We ran LC-ωPBE-D3(BJ)/SMD//B3LYP-D4 with no outer waters on the aqueous conversion of [TiO(NH3)(H2O)4]²⁺ (octahedral, singlet) to [TiO(NH3)(H2O)5]²⁺ (pentagonal bipyramidal, singlet) (balanced by liquid water) (remark: not checked against measurements) and found that its standard Gibbs energy change at 25 °C is 37.4 kJ/mol. When gaseous Sb(SH)2 (name: bis(sulfanyl)antimony) is calculated with binary-encounter-Bethe (BEB) theory on Hartree-Fock orbitals with an ωB97M-V threshold (remark: not checked against measurements), the peak total electron-impact ionization cross section is 12.9 Å² and the electron energy at the peak of the ionization cross section is 56 eV. We ran DFT-PBEsol on polar orthorhombic (Pca21) Hf0.5Zr0.5O2 with Y on 12.5% of the cation sites and compensating vacancies on 3.12% of the O sites ((001) film at 0% biaxial strain, one quasi-random Hf14Zr14Y4O62 cell, single domain, axis 1 the long one and 3 along the polarization as counted from fluorite) (remark: not checked against measurements) and found that its piezoelectric constant d33,f of a clamped film (along its normal) is -1.59 pm/V. When an unsupported (101) thin film of I41/amd anatase TiO$_2$ with a thickness of 6 metal-atom layers (2×1 cell, bare) is calculated with PBEsol on r2SCAN+rVV10 geometries (remark: not checked against measurements; these methods wrongly put other TiO2 phases below rutile), the energy relative to the bulk rutile (P42/mnm) phase is 57.0 meV per cation and the energy of the crystal that it was cut from relative to the bulk rutile (P42/mnm) phase is -63.4 meV per cation. When a Ti atom occupying a C lattice site in β-SiC (charge +2, Ti relaxed off the site, like an interstitial beside a vacancy, no free-carrier scattering, 1e20 defects/cm³) is calculated with HSE06 (partly with r2SCAN force constants) + T-matrix and Boltzmann transport (remark: the same calculation in r2SCAN missed its lab check on dopants that give free carriers; from a small supercell, whose images affect the defect strongly), the mean phonon-defect scattering rate from the mass change alone (2 THz) is 0.12 ns⁻¹, the mean phonon-defect scattering rate from the mass change alone (3 THz) is 0.69 ns⁻¹, the mean phonon-defect scattering rate from the mass change alone (4 THz) is 2.8 ns⁻¹, the mean phonon-defect scattering rate from the mass change alone (6 THz) is 31 ns⁻¹, the mean phonon-defect scattering rate from the mass change alone (8 THz) is 99 ns⁻¹ and the mean phonon-defect scattering rate from the mass change alone (12 THz) is 37 ns⁻¹. We ran scalar-relativistic r2SCAN on a neutral O atom interacting with a neutral Cd atom in vacuum (lowest electronic state found, positive if the Cd end is positive) and found that its dipole moment (1.8 Å apart) is 5.67 D and its dipole moment (2 Å apart) is 2.40 D. When the reaction O-H* + HfCp(NMe2)3 → O-Hf(C5H5)(NMe2)2* + HNMe2 (HfCp(NMe2)3 = (cyclopentadienyl)tris(dimethylamido)hafnium) at a full inhibitor layer of bis(dimethylamino)dimethylsilane (bound by SiMe2(NMe2)2 + H* → SiC4H12N* + C2H7N; 1.7 per nm²) on a-HfO$_2$ slab with 6.7 surface OH per nm² (1.19 nm² cell) is calculated with optB88-vdW//r2SCAN+rVV10 (remark: not checked against measurements; a product has no bond to the surface, and might desorb; a surface atom is drawn up, over an unknown barrier; one patch of a glass that a learned potential made), the reaction energy (from the separated reactants to the adsorbed products) is -0.23 eV and the reaction energy (from the separated reactants to the separated products) is 0.13 eV. When the ligand transfer F* + SOCl2 → Cl* + SOFCl, which hands Cl to a top In atom (originally bonded to 3 O and 3 F) on F-covered bixbyite In$_2$O$_3$(111) with 3.4 F atoms per nm² (1.78 nm² cell) is calculated with transition-state theory on ωB97M-V//r2SCAN+rVV10 (remark: r2SCAN+rVV10 missed its lab check on barriers; a higher saddle may lie on the way; the barrier may be largely the molecule's release from another site; the products lie above the transition state), the log10 of the rate of crossing the barrier in s⁻¹ (from the gas at 1 Torr, per free site, 150 °C) is -5.8, the log10 of the rate of crossing the barrier in s⁻¹ (from the gas at 1 Torr, per free site, 250 °C) is -4.6, the log10 of the rate of crossing the barrier in s⁻¹ (from the gas at 1 Torr, per free site, 350 °C) is -3.8, the log10 of the rate constant of crossing the barrier in s⁻¹ (from the adsorbed state, 150 °C) is -4.5, the log10 of the rate constant of crossing the barrier in s⁻¹ (from the adsorbed state, 250 °C) is -1.3 and the log10 of the rate constant of crossing the barrier in s⁻¹ (from the adsorbed state, 350 °C) is 0.9. When the tetragonal (P42/nmc) phase of ZrO$_2$ doped with Sc on 6.25% of cation sites, with 1.56% of the O sites vacant for charge compensation (clamped to the polar phase's (001) plane at -3% biaxial strain, in its own lowest orientation, one quasi-random Zr30Sc2O63 cell) is calculated with DFT (r2SCAN) (remark: the same calculation in r2SCAN+rVV10 missed its lab check), the energy relative to the polar Pca21 film is -20.6 meV per formula unit. When an isolated pair of neutral He and Ba atoms (lowest electronic state found, spin-unrestricted) is calculated with scalar-relativistic r2SCAN, the net number of unpaired spins (0.125 Å apart) is 0.00, the net number of unpaired spins (0.15 Å apart) is 0.00, the net number of unpaired spins (0.2 Å apart) is 2, the net number of unpaired spins (0.25 Å apart) is 2, the net number of unpaired spins (0.3 Å apart) is 2 and the net number of unpaired spins (0.35 Å apart) is 0.00. When an O atom (bonded to 1 Ga and 3 Zn; 3.56 Å from the defect) at an O vacancy (charge +2; the missing O was bonded to 2 In and 2 Zn; nearest metals In at 2.0 Å, In at 2.2 Å, Zn at 2.7 Å, Zn at 3.2 Å and Zn at 3.7 Å) in amorphous multicomponent oxide with In, Ga and Zn cations in a mole ratio of 1:3:2 is calculated with DFT (r2SCAN) (remark: such values missed their lab check; a learned potential made the glass), the quadrupole coupling C_Q of ¹⁷O is 2.32 MHz and the field-gradient asymmetry η is 0.79. When Rh$_5$Si$_3$ [No. 55] (r2SCAN structure, axes c < a < b) is calculated with r2SCAN + Boltzmann transport with a constant mean free path (remark: this method missed its lab check), the apparent carrier density from the size of the mean Hall coefficient at 295 K is 3.50 ×10²² cm⁻³ and the Hall mobility at 295 K per nm of mean free path is 0.949 cm²/(V s). We ran r2SCAN+rVV10 on a shorted capacitor of wurtzite AlN (0001) between Pt(001) electrodes (8 cation planes thick, fcc Pt strained to fit the film, abrupt single-domain model, planes counted from the interface that the polarization points away from) (remark: not checked against measurements) and found that its out-of-plane polar cation-anion offset in cation plane 1 is 0.51 Å, its out-of-plane polar cation-anion offset in cation plane 2 is 0.59 Å, its out-of-plane polar cation-anion offset in cation plane 3 is 0.59 Å, its out-of-plane polar cation-anion offset in cation plane 4 is 0.59 Å, its out-of-plane polar cation-anion offset in cation plane 5 is 0.59 Å and its out-of-plane polar cation-anion offset in cation plane 6 is 0.59 Å. When Ru [No. 194] (in compression along [2-1-10], other stresses relaxed) is calculated with DFT (r2SCAN) (remark: not checked against measurements; approximate; only a few wavevectors were tested), the true stress at the first instability (by a soft phonon) is 106.1 GPa and the engineering compressive strain at the first instability is 13.0 %. When the reaction Nb(Cp)* → Nb(cyclo[CCHCHCHCH])* + H* on Si-terminated NbSi2(10-12) is calculated with harmonic transition-state theory on r2SCAN+rVV10//rev-vdW-DF2 (remark: the same calculation in rev-vdW-DF2 missed its lab check on barriers; the barrier may be too low, as DFT didn't follow the whole path), the log10 of the forward rate constant in s⁻¹ (200 °C) is -3.8, the log10 of the forward rate constant in s⁻¹ (300 °C) is -1.0, the log10 of the forward rate constant in s⁻¹ (400 °C) is 1.0 and the log10 of the backward rate constant in s⁻¹ (300 °C, per site at unit coverages) is 0.1. When Mo$_3$Si [No. 223] is calculated with PBEsol on rescaled r2SCAN geometries (remark: not checked against measurements), the bulk ballistic conductance per area at 300 K (along [111]) is 0.772 ×10¹⁵ S/m². We ran r2SCAN+rVV10 on aniline adsorbed on AlN(0001), with NH2 on three in four of the top Al atoms and NH3 on the rest (coverage 1.00 per nm², intact) (remark: the slab has an unscreened polarization field) and found that its deformation energy of the surface is 0.03 eV, its deformation energy of the adsorbate is 0.01 eV, its interaction energy of the deformed adsorbate and surface is -0.68 eV and its nonlocal dispersion term of the adsorption energy is -0.36 eV. When an O atom (bonded to 1 In and 3 Zn; 2.83 Å from the defect) at an O vacancy (charge +2; the missing O was bonded to 4 Zn; nearest metals Zn at 1.7 Å, Zn at 2.1 Å, Zn at 2.9 Å, Zn at 2.9 Å and Zn at 3.0 Å) in amorphous In-Zn mixed oxide with a molar In-to-Zn ratio of 1:5 is calculated with LAK on r2SCAN geometries (remark: such values missed their lab check; a learned potential made the glass), the quadrupole coupling C_Q of ¹⁷O is 3.92 MHz. When the gas-phase reaction SnH3(SiMe3) → SnH3 + SiMe3 is calculated with ωB97M-V//PBE0-D3(BJ), the bond dissociation enthalpy at 298 K is 289.5 kJ/mol, the Gibbs energy of reaction at 298 K and 1 bar is 241 kJ/mol, the Gibbs energy of reaction at 500 K and 1 bar is 207 kJ/mol and the Gibbs energy of reaction at 700 K and 1 bar is 174 kJ/mol. When antipolar orthorhombic (Pbca) Hf0.5Zr0.5O2 with Al on 6.25% of the cation sites and compensating vacancies on 1.56% of the O sites (clamped to the polar phase's (001) plane at +3% biaxial strain, in its own lowest orientation, one quasi-random Hf15Zr15Al2O63 cell) is calculated with DFT (r2SCAN) (remark: not checked against measurements), the shortest edge of the pseudocubic cell is 4.891 Å, the middle edge of the pseudocubic cell is 5.181 Å and the longest edge of the pseudocubic cell is 5.418 Å. When the band of the wag of CH2 bonded to C and Si (one mode per cell) at the reacting site after the step O-H* + Si(nPr)Cl3 → O-Si(nPr)Cl2* + HCl on low-cristobalite SiO$_2$(101) (single-silanol coverage: 4.9 nm⁻²) (1.6 nm² cell) is calculated with r2SCAN+rVV10 (remark: the product may have lower forms), the share of the named motion in the band is 70 %. When the first transition state in the aqueous cleavage of the Si-Cl bond of SiCl3-Cl by OH⁻ (3 further explicit waters, etchant at 1 mol/L, associative path; at this point: Si-O forms and H transfer) is calculated with B3LYP-D4/C-PCM, the Si-Cl distance (bond to the leaving group) is 2.092 Å, the magnitude of the imaginary frequency is 114 cm-1, the Si-O distance (forming bond) is 2.623 Å and the angle between the forming bond and the bond to the leaving group is 178 degrees. When the etch step (*Si)SiH2Cl + H(g) → *Si• + SiH3Cl(g) (H• breaking the last Si-Si back bond) on Si(111):H with one H per top Si (1.15 nm² cell) is calculated with rev-vdW-DF2//r2SCAN+rVV10 (remark: not checked against measurements), the adsorption energy before reaction (negative if bound) is -0.04 eV, the reaction energy (from the separated reactants to the separated products) is -1.01 eV, the reaction energy (from the separated reactants to the adsorbed products, before desorption) is -1.28 eV and the desorption energy of the gaseous product is 0.27 eV. We ran PBEsol ΔSCF on r2SCAN geometries on a Ti atom (bonded to 1 O at 1.89 Å and 6 N at 2.07 to 2.33 Å; bonded to the added O; 2.1 Å into the electrode from the electrode's outer plane) at interstitial O (3.2 Å into the electrode from the electrode's outer plane) in a stack of amorphous HfO$_2$ capacitor with TiN(001) electrodes (remark: atoms' shifts narrowly missed their lab check; one small model of the interface; the stack has a lower, rebuilt form) and found that its core-level Ti 2p3/2 binding energy (from the Fermi level, calibrated to one measured line) is 455.74 eV, its core-level Ti 2p binding-energy shift (relative to the mean line inside the electrode without the defect) is 0.13 eV, its initial-state part of the Ti 2p shift (relative to the mean line inside the electrode without the defect) is 0.10 eV and its final-state (screening) part of the Ti 2p shift (relative to the mean line inside the electrode without the defect) is 0.03 eV. We ran DFT (LDA) on polar orthorhombic (Pca21) HfO2 with Zr on 25% of the cation sites, with the dopants filling adjacent cation planes in turn, normal to the polar phase's c axis (stress-free, Hf24Zr8O64 cell, uniform polarization reversal with the polar and spacer layers swapping roles) (remark: not checked against measurements) and found that its energy of the reversed state relative to the start, with the dopants left in place is 0.0 meV per formula unit and its spontaneous polarization (half the charge switched along c) is 56.7 μC/cm². When a shorted capacitor of tetragonal (P4mm) PbTiO3 (001) between Pt(001) electrodes (17 cation planes thick, ending in TiO2, fcc Pt strained to fit the film, abrupt single-domain model, with Sn in place of all the outermost cations at its top interface, polarized toward the top interface, planes counted from the interface that the polarization points away from) is calculated with r2SCAN+rVV10 (remark: not checked against measurements), the mean cation Bader charge in cation plane 1 is 2.23 e, the mean cation Bader charge in cation plane 2 is 1.43 e, the mean cation Bader charge in cation plane 3 is 2.27 e, the mean cation Bader charge in cation plane 4 is 1.42 e, the mean cation Bader charge in cation plane 5 is 2.28 e and the mean cation Bader charge in cation plane 6 is 1.42 e. When an O atom (bonded to 2 In and 1 Ga at 1.83 to 2.14 Å) in a-InGaZnO$_4$ (low density, 5.53 g/cc) (defect-free, quenched sample 5) is calculated with r2SCAN with semicore states (remark: such values missed their lab check; a learned potential made the glass), the quadrupole coupling C_Q of ¹⁷O is 3.78 MHz. When the gas-phase dissociative ionization e⁻ + Si(NMe2)2(OH) → Si(NMe2)2⁺ + OH + 2 e⁻ is calculated with PBE0-D3(BJ)//ωB97X-D3(BJ) (remark: not checked against measurements), the thermochemical threshold energy at 0 K is 10.82 eV. When one Ar atom in P-doped silica glass (PSG, atomic P/Si = 1/8, Si$_{32}$P$_4$O$_{74}$ supercell) (at one cell's bottleneck, in a ring of 9 Si and 9 O atoms, centred 1.56 Å from the nearest atom of the undisturbed glass, closest contact Ar to O 2.63 Å) is calculated with transition-state theory on r2SCAN+rVV10 (remark: not checked against measurements; the glass is a bond-switching model; uncertain by an order of magnitude or more; a real film may be far more permeable), the log10 of the permeability in mol/(m s Pa) (that cell's, dilute gas, 25 °C) is -39.4, the log10 of the permeability in mol/(m s Pa) (that cell's, dilute gas, 200 °C) is -30.0, the log10 of the permeability in mol/(m s Pa) (that cell's, dilute gas, 400 °C) is -25.3 and the log10 of the permeability in mol/(m s Pa) (that cell's, dilute gas, 900 °C) is -20.5. When Au in an interstitial position in Ge (charge +1) is calculated with PBEsol (partly with r2SCAN force constants) + T-matrix (remark: not checked against measurements; the host's gap nearly or wholly closes in this functional; rough, as an atom is too loosely held to be harmonic; sensitive to a small gap between the defect's levels), the resonant phonon-scattering frequency is 0.71 THz. We ran ωB97M-V//ωB97X-D3(BJ) on the gas-phase dissociative electron attachment e⁻ + ZnH(iPr) → Zn(iPr)⁻ + H (remark: not checked against measurements) and found that its thermochemical threshold energy at 0 K is 2.47 eV. We ran LAK on r2SCAN geometries on a Ga atom (bonded to 4 O; 3.33 Å from the defect) at interstitial H (charge -1; as H on metal; nearest metals Ga at 1.6 Å, Ga at 2.1 Å, Ga at 3.0 Å, Ga at 3.1 Å and Zn at 3.3 Å) in amorphous Ga-Zn mixed oxide with a molar Ga-to-Zn ratio of 5:1 (remark: such values missed their lab check; a learned potential made the glass; usually not the lowest form at this charge; includes a lasting rearrangement of the glass) and found that its quadrupole coupling C_Q of ⁷¹Ga is -15.3 MHz.